Crystal & Symmetry & Case & experimental value & Functional & Remark & Result \\
\hline
PdAgSn4 intermetallic & No. 123 & - & - & r2SCAN & - & density 7.934 g/cm³; mean distance to the nearest neighbour 2.840 Å; lattice constant a 4.700 Å; lattice constant c 6.530 Å; mean distance from the Ag site to its 8 nearest neighbours 2.894 Å \\
GaBrI2 & No. 8 & - & - & RS-DDH & - & calculated smallest direct gap 3.657 eV \\
TiBC & No. 194 & at the lattice parameters of ScBC & - & HSE06 & - & density of states within about 0.2 eV of the Fermi level 0.451 states/eV per atom \\
ScAgSn & F-43m & - & - & PBEsol & - & energy of formation -0.50 eV/atom \\
Ta2NbWRu2 intermetallic & No. 65 & pressure: 15 GPa & - & MACE-MPA-0 (machine-learned potential) & - & lowest optical phonon at the zone centre (negative if imaginary) 104.9 cm⁻¹ \\
CdPb4Te5 (cadmium lead telluride) & No. 139 & - & - & revTPSS & - & calculated smallest direct gap 0.943 eV \\
CaYZn2Ga4 intermetallic & No. 38 & - & - & PET-OMat-S (machine-learned potential) & without LO-TO splitting & top optical phonon 215 cm-1 \\
NbP2 (niobium phosphide) & No. 71 & - & - & HSEsol & - & density of states within about 0.2 eV of the Fermi level 0.075 states/eV per atom \\
monoclinic MgWO4 & - & under biaxial strain of -2% in the (001) plane & unstrained MgWO4 (wolframite, P2/c): band gap 4.06 eV (direct, optical absorption) & mBJ & - & calculated smallest direct gap 4.786 eV \\
BiSbIn2O6 & No. 31 & - & - & HSE12 & - & hole mass (harmonic mean over directions) 3.156 m_e; energy of mixing from BiInO3 and SbInO3 in the Pnma structure 7.496 meV/atom \\
CdHg4SeTe4 & No. 160 & under biaxial strain of +3% in the (11-20) plane & - & SOGGA11 & - & calculated band gap 0.17 eV \\
Cs2Be2BrCl5 & No. 8 & - & - & r2SCAN & - & mean distance from Cl to its nearest neighbour 2.000 Å; mean distance from Br to its nearest neighbour 2.265 Å \\
Li2LuAlO4 (lithium lutetium aluminum oxide) & No. 121 & - & - & mBJ & - & mean electron mass 0.51 m_e \\
HfPdCuSi2 (hafnium palladium copper silicide) & No. 119 & - & - & HSE06 & - & volume 14.9 Å³/atom \\
Y2ZrP3 (yttrium zirconium phosphide) & No. 139 & under biaxial strain of -0.5% in the (001) plane & - & PBEsol & without LO-TO splitting & top optical phonon 335 cm-1 \\
NbZn2Ga & P4/mmm & - & - & r2SCAN & - & volume 15.0 Å³/atom \\
Sc3Se2S2 & No. 12 & - & - & HSE06 & - & density of states within about 0.2 eV of the Fermi level 0.229 states/eV per atom \\
Sc2CuIn intermetallic & No. 123 & pressure: 1 GPa & - & HSE06 & - & volume 19.7 Å³/atom \\
Al2In2N2PAs & No. 25 & +2% (100) biaxial strain, out-of-plane dimension fixed & - & TM & - & calculated band gap 0.00 eV \\
Cu2SnSiO6 & No. 25 & [100], [010] shear strain component = +2.25% & - & r2SCAN & not the ground state; doubtful: it relaxed to a cell whose proportions differ from the given one's by over 8%; without LO-TO splitting & top optical phonon 960 cm-1 \\
TiPtSSe3 & No. 6 & - & - & rVV10 & without LO-TO splitting & top optical phonon 396 cm-1 \\
ZnPbP2 & I-42d & +3% biaxial strain in the (001) plane, other dimensions held & - & HSE06 & - & calculated band gap 0.26 eV \\
Cs2AuCl (cesium gold chloride) & No. 160 & - & - & PET-MAD-S 1.6 (machine-learned potential) & - & volume 44.2 Å³/atom \\
SrAu2GeSn & No. 44 & - & - & PET-OMat-S (machine-learned potential) & - & bulk modulus 56 GPa \\